Crystal  Case  Functional  Remark  Result
Si vacancy near the interface of a HfO2/SiO2 stack on Si(110)  6.5 Å into the Si from interface 4, the lower (110) face of Si against SiO2, at a site bonded to 4 Si  HSE06  one site in one model; this method missed its lab check  29Si isotropic hyperfine interaction at the main spin-bearing atom, charge state +1 -250.5 MHz
a C vacancy near the interface of nitrided SiO2 on the polar faces of 4H-SiC  6.4 Å into the 4H-SiC from interface 1, the Si face, (0001), of 4H-SiC against nitrided SiO2, at a site bonded to 4 Si  HSE06  one site in one model; this method missed its lab check  29Si isotropic hyperfine interaction at the main spin-bearing atom, charge state +1 -125.9 MHz
O vacancy near the interface of SiO2 on Si3N4 (model 2)  at a depth of 3.2 Å in amorphous SiO2 from interface 1, 2-fold coordinated by Si  HSE06  one site in one model; this method missed its lab check  29Si isotropic hyperfine interaction at the main spin-bearing atom, charge state -1 -1014.0 MHz